Calculated properties

DFT (PBE) predicts that Ti2Mo2Co5Ni (space group P4/mmm) has a volume of 12.8 Å³/atom.